Simulation summary

Sn3Ge2SiN8 (space group C2/m, No. 12), neutral Si-on-Sn antisite defect (6-fold site), 28-atom cell
functional: PBEsol
mean outward relaxation of the nearest neighbours around the defect: -0.177 Å
maximum host-atom displacement: 0.197 Å

HfZrGe2O8 (space group I-4, No. 82), neutral Hf-on-Ge antisite defect (site 2 of 2), 24-atom cell
functional: PBEsol
mean outward relaxation of the nearest neighbours around the defect: 0.175 Å
maximum host-atom displacement: 0.181 Å

NaLiAsPN4 (space group I-4, No. 82), neutral Li vacancy, 32-atom cell
functional: PBEsol
mean outward relaxation of the nearest neighbours around the defect: 0.081 Å
maximum host-atom displacement: 0.088 Å

Al2B3N5 (space group R3m, No. 160), neutral B vacancy (site 3 of 3), 40-atom cell
functional: PBEsol
mean outward relaxation of the nearest neighbours around the defect: 0.212 Å
maximum host-atom displacement: 0.244 Å

CdInAlO4 (space group R3m), neutral O vacancy (site 3 of 4), 28-atom cell
functional: PBE
mean outward relaxation of the nearest neighbours around the defect: 0.194 Å
maximum host-atom displacement: 0.276 Å

GaAlO3 (space group P1, No. 1), neutral Al-on-Ga antisite defect (6-fold site), 30-atom cell
functional: PBE
mean outward relaxation of the nearest neighbours around the defect: -0.063 Å
maximum host-atom displacement: 0.084 Å

ZrSSe (space group P3m1, No. 156), neutral S vacancy (site 1 of 3), 36-atom cell
functional: r2SCAN+D3(BJ)
mean outward relaxation of the nearest neighbours around the defect: 0.069 Å
maximum host-atom displacement: 0.071 Å

Ta6CN2 (space group P-31m), neutral Ta vacancy, 27-atom cell
functional: PBE
mean outward relaxation of the nearest neighbours around the defect: -0.012 Å
maximum host-atom displacement: 0.148 Å

Hf2TaC3 (space group Immm, No. 71), neutral C vacancy (site 1 of 2), 30-atom cell
functional: r2SCAN
mean outward relaxation of the nearest neighbours around the defect: 0.079 Å
maximum host-atom displacement: 0.104 Å

Ga2AlP2As (space group Imm2, No. 44), neutral As-on-Ga antisite defect (next to 4 P), 30-atom cell
functional: PBEsol
mean outward relaxation of the nearest neighbours around the defect: 0.138 Å
maximum host-atom displacement: 0.148 Å

Al4HfZrC5 (space group R3m, No. 160), neutral Hf-on-Al antisite defect (site 1 of 4), 33-atom cell
functional: LDA
mean outward relaxation of the nearest neighbours around the defect: 0.072 Å
maximum host-atom displacement: 0.183 Å

Al3InSb2As2 (space group Pmm2), neutral In vacancy, 32-atom cell
functional: PBEsol
mean outward relaxation of the nearest neighbours around the defect: -0.373 Å
maximum host-atom displacement: 0.583 Å

lanthanum yttrium oxide (space group R32, No. 155), neutral La-on-Y antisite defect, 40-atom cell
functional: r2SCAN
mean outward relaxation of the nearest neighbours around the defect: 0.099 Å
maximum host-atom displacement: 0.165 Å

niobium nitride (space group Amm2, No. 38), neutral Nb vacancy, under -0.75% of biaxial strain in the (11-20) plane, 32-atom cell
functional: PBE
mean outward relaxation of the nearest neighbours around the defect: 0.110 Å
maximum host-atom displacement: 0.147 Å

AlB2P3 (space group P3m1, No. 156), neutral B-on-P antisite defect (next to 4 B), 24-atom cell
functional: PBE
mean outward relaxation of the nearest neighbours around the defect: -0.146 Å
maximum host-atom displacement: 0.153 Å

Ge2SiN4 (space group Pm, No. 6), neutral Si vacancy (site 2 of 2), 42-atom cell
functional: PBEsol
mean outward relaxation of the nearest neighbours around the defect: 0.098 Å
maximum host-atom displacement: 0.205 Å